Calculations on LuScGa4S8 (C2/m) with PBEsol yield a mass density of 4.431 g cm⁻³, a nearest-neighbor distance averaged over all atoms of 2.398 angstrom, a lattice parameter along the a axis of 12.83 angstrom, a cell length b of 7.268 angstrom, a cell length c of 7.406 angstrom and a lattice angle β of the conventional cell of 125.0 °.
With HSE06, we obtain for KNaMgTe₂ (I4̄m2) a mass density of 3.315 g cm⁻³, a nearest-neighbor distance averaged over all atoms of 3.126 angstrom, a lattice parameter along the a axis of 4.728 angstrom, a cell length c of 15.31 angstrom and an average distance from the Mg site to its 8 nearest neighbors of 3.131 angstrom.
With r2SCAN, we obtain for KBaSeI (P4/mmm) a mass density of 4.006 g cm⁻³, a nearest-neighbor distance averaged over all atoms of 3.358 angstrom, a lattice parameter along the a axis of 4.749 angstrom, a cell length c of 7.026 angstrom and an average distance from the I site to its 6 nearest neighbors of 3.410 angstrom.
With r2SCAN, we obtain for ordered GeS₀.₄Se₀.₆ (I4/mmm) a mass density of 5.187 g cm⁻³, a nearest-neighbor distance averaged over all atoms of 2.688 angstrom, a lattice parameter along the a axis of 3.918 angstrom, a cell length c of 27.70 angstrom and an average distance from the Ge site to its 6 nearest neighbors of 2.770 angstrom.